Calculated properties

At the HSE06 on r²SCAN geometries level, an O atom (bonded to 3 In; 3.78 Å from the defect) at interstitial H (charge -1; as H on metal; nearest metals In at 1.8 Å, In at 1.8 Å, Ga at 2.7 Å, Ga at 3.1 Å and In at 3.2 Å) in amorphous InGaZnO4 (remark: such values missed their lab check; a learned potential made the glass; usually not the lowest form at this charge) shows an electric quadrupole coupling constant C_Q of the O-17 nucleus of 5.55 MHz.

At the LAK on r²SCAN geometries level, an O atom (bonded to 3 In and 1 Zn at 1.99 to 2.24 Å) in a-In–Ga–Zn–O with cation ratio In:Ga:Zn = 3:1:2 (defect-free, melt-quenched sample 3) (remark: such values missed their lab check; a learned potential made the glass) shows an electric quadrupole coupling constant C_Q of the O-17 nucleus of 2.34 MHz.